- clean C54-TiSi$_2$(001), surface Ti atom (bonded to 7 Si, and to N of the adsorbate; 0.1 Å above the adsorbate-free surface's top heavy atom) beside reacted Ti(NEtMe)4 (split into C9H24N3Ti (on Si and Ti) and C3H8N (on Ti)), surface coverage 0.64 nm⁻²: RPBE ΔSCF on r2SCAN+rVV10 geometries (remark: its lab check passed, but had no case like this; the thin slab distorts; the surface is metastable, as it has a lower form; its calibration, in a metal, may not carry over; other products may be lower) Ti 2p3/2 BE (vs. E$_F$, one-point calibration to experiment) 453.93 eV
- bare (100) face of TiN, surface Ti atom (bonded to 5 N, and to Si of the adsorbate; level with the adsorbate-free surface's top heavy atom) beside the adsorbed product of the step Si2H6 → SiH3* + SiH3*, surface coverage 0.86 nm⁻²: r2SCAN ΔSCF on r2SCAN+rVV10 geometries (remark: its lab check passed, but had no case like this; its calibration, in a metal, may not carry over; the product may have lower forms) Ti 2p3/2 BE (vs. E$_F$, one-point calibration to experiment) 454.69 eV
- hydroxylated monoclinic HfO2(-111), with 2.3 terminal OH and 2.3 bridging OH per nm², Ti atom (bonded to 4 I, and to O of the surface) of intact adsorbed TiI4, coverage 0.76 per nm²: r2SCAN ΔSCF on r2SCAN+rVV10 geometries (remark: its lab check passed, but had no case like this; its calibration, in a metal, may not carry over; a bond of the surface opens; less sure, as electrons probably drifted into a level that the hole pulls down; less sure for a transition metal in a compound) Ti 2p3/2 binding energy (referenced to the vacuum level of the adsorbate-free surface, calibrated to one measured line) 462.21 eV
- monoclinic HfO2(001) between Ti3AlC(001) electrodes, Ti atom (bonded to 2 C at 2.02 Å, 1 F at 2.14 Å and 2 Al at 2.77 to 2.88 Å; bonded to the added F; 2.1 Å into the electrode from the electrode's other outer plane) at interstitial F (4.1 Å into the electrode from the electrode's outer plane) in a stack: r2SCAN ΔSCF (remark: atoms' shifts narrowly missed their lab check; one small model of the interface; the stack's own moments are left out) Ti 2p3/2 core-electron binding energy (CEBE) from the Fermi level, with one-line calibration to experiment 454.25 eV, Ti 2p core-level shift relative to the mean binding energy inside the defect-free electrode 0.07 eV
- bare (101) surface of anatase TiO$_2$, surface Ti atom (bonded to 5 O, and to O of the adsorbate; 0.7 Å below the adsorbate-free surface's top heavy atom) beside intact adsorbed hexafluoroacetylacetone (enol), surface coverage 0.86 nm⁻²: HSE06 ΔSCF on r2SCAN+rVV10 geometries (remark: its lab check passed, but had no case like this; its calibration, in a metal, may not carry over; at best metastable, as a reacted form is lower; less sure, as electrons probably drifted into a level that the hole pulls down; less sure for a transition metal in a compound) Ti 2p3/2 binding energy (referenced to the vacuum level of the adsorbate-free surface, calibrated to one measured line) 463.65 eV
- bare ($\bar{1}$11) surface of monoclinic ZrO$_2$, Ti atom (bonded to 4 Cl, and to O of the surface) of intact adsorbed TiCl4, surface coverage 0.75 nm⁻²: PBEsol ΔSCF on r2SCAN+rVV10 geometries (remark: its lab check passed, but had no case like this; its calibration, in a metal, may not carry over; less sure, as electrons probably drifted into a level that the hole pulls down; less sure for a transition metal in a compound) Ti 2p3/2 binding energy (referenced to the vacuum level of the adsorbate-free surface, calibrated to one measured line) 462.80 eV